DFT results

Compound & Space group & Case & Theory & Remark & Result \\
\hline
In4Ag4Te7Se & P1 & - & r²SCAN & - & enthalpy of formation -0.36 eV atom⁻¹ \\
L1₂-ordered AgPd3 & - & (111)-oriented surface, 4.5 Å thin film & r2SCAN+SOC & doubtful: it includes the strain energy of another functional's geometry & specific surface energy 1.40 J m⁻² \\
TiK2Br4I2 & C2/m & point defect Nb_Ti, 1 out of 4 & r²SCAN & - & net spin magnetisation per cell 1 μB; highest spin magnetic moment among all atomic sites 0.759 μB \\
Hg4CdSSe4 & F222 & - & Hartree-Fock+SOC & - & theoretical largest eigenvalue gap in the neighborhood of the Fermi level 5.710 eV; theoretical gap between the highest occupied and lowest unoccupied levels 5.710 eV \\
magnesium gold fluoride (MgAu2F8) & C2/m & nanosheet, 2 ML & r2SCAN+D3(BJ) & - & cleavage energy 0.36 J m⁻² \\
calcium tin phosphide (Ca4SnP) & P4/mmm & point defect V_P^{0}, 24 atoms per supercell & rev-vdW-DF2 & - & electronic density of states near the Fermi level (within about 0.4 eV) 0.468 states/eV per atom \\
CaIn3Bi2 & C2/c & (001) surface, 4.5 Å film & r²SCAN & - & theoretical VBM–CBM gap 0.00 eV \\
indium gallium aluminum arsenide (InGa2AlAs4) & Pmm2 & - & r²SCAN & - & cell length a 4.083 angstrom; unit cell dimension b 8.165 angstrom; c 11.58 angstrom \\
Nb2CN & P3m1 & point defect W_Nb (site 3 of 4), 25% W doping & r²SCAN & - & cell length a 3.082 angstrom; c 10.64 angstrom; mean distance between the dopant and its 6 nearest neighbours 2.194 angstrom; change in average atomic volume -2.352 % \\
manganese titanium sulfide (Mn2TiS4) & C2/m & - & r²SCAN & - & net spin moment 1.40 μB per atom \\
HgZn3S3Se & R3m & neutral Zn-on-Hg antisite, 32-atom cell & HSE & - & average nearest-neighbor outward relaxation at the defect site -0.147 angstrom; maximum change in position of a host atom 0.197 angstrom \\
RhAl2 & P-62m & - & r²SCAN & - & electronic density of states near the Fermi level (within about 0.2 eV) 0.263 states/eV per atom \\